First-principles data

r2SCAN meta-GGA run on SrBi2ZrO6 (R3, no. 146) finished: quadrupole coupling size (Zr) = 28.9 MHz, highest NQR line (Zr) = 8.66 MHz
r2SCAN meta-GGA run on Ba2Pd6CuP (R-3m) finished: quadrupole coupling size (Cu) = 35.3 MHz, highest NQR line (Cu) = 17.7 MHz, field gradient Vzz (P) = -4.33 ×10²¹ V/m², field gradient's asymmetry (P) = 0.00
r2SCAN+U run on Cs2NiF5 (P4/mmm, no. 123) finished: quadrupole coupling size (Ni) = 34.7 MHz, highest NQR line (Ni) = 17.3 MHz
r2SCAN+rVV10 run on Ba3TaP3O (Pnma, no. 62) finished: quadrupole coupling size (O) = 0.195 MHz, highest NQR line (O) = 0.052 MHz
r2SCAN meta-GGA run on SrAl2O(BO3)2 (R-3c, no. 167) finished: quadrupole coupling size (Al) = 10.6 MHz, highest NQR line (Al) = 3.19 MHz, field gradient Vzz (B) = 2.72 ×10²¹ V/m², field gradient's asymmetry (B) = 0.00, quadrupole coupling size (B) = 2.67 MHz, highest NQR line (B) = 1.33 MHz
r2SCAN meta-GGA run on LaBiO2S (P2_1/m, no. 11) finished: quadrupole coupling size (Bi) = 253 MHz, highest NQR line (Bi) = 39.6 MHz, field gradient Vzz (S) = -1.42 ×10²¹ V/m², field gradient's asymmetry (S) = 0.69, quadrupole coupling size (S) = 2.38 MHz, highest NQR line (S) = 1.28 MHz
r2SCAN+rVV10 run on BaSrPbCl6 (P-31c) finished: quadrupole coupling size (Sr) = 12.6 MHz, highest NQR line (Sr) = 2.10 MHz, field gradient Vzz (Pb) = 4.59 ×10²¹ V/m², field gradient's asymmetry (Pb) = 0.00, field gradient Vzz (Cl) = 4.30 ×10²¹ V/m², field gradient's asymmetry (Cl) = 1
r2SCAN+rVV10 run on C6H6BrClKNO3S (P21/c) finished: quadrupole coupling size (Cl) = 68.9 MHz, highest NQR line (Cl) = 34.5 MHz
r2SCAN meta-GGA run on K2NaPbF6 (P21/c) finished: quadrupole coupling size (Na) = 0.387 MHz, highest NQR line (Na) = 0.195 MHz, field gradient Vzz (Pb) = 2.41 ×10²¹ V/m², field gradient's asymmetry (Pb) = 0.69
r2SCAN meta-GGA run on PrGa2Al2 (I4/mmm, no. 139) finished: quadrupole coupling size (Al) = 3.71 MHz, highest NQR line (Al) = 1.11 MHz
r2SCAN meta-GGA run on TaNb6Ru (I4/mmm, no. 139) finished: quadrupole coupling size (Ru) = 17.7 MHz, highest NQR line (Ru) = 5.32 MHz
r2SCAN+rVV10 run on KGdGeS4 (P2_1, no. 4) finished: quadrupole coupling size (Gd) = 241 MHz, highest NQR line (Gd) = 129 MHz, field gradient Vzz (Ge) = -2.90 ×10²¹ V/m², field gradient's asymmetry (Ge) = 0.71, quadrupole coupling size (Ge) = 13.7 MHz, highest NQR line (Ge) = 2.19 MHz